At the MACE-MPA-0 (machine-learned potential) level, the (100) surface of HfTiN (Pmn21) (6.3 Å film) shows a γ<sub>surf</sub> of 2.16 J/m2.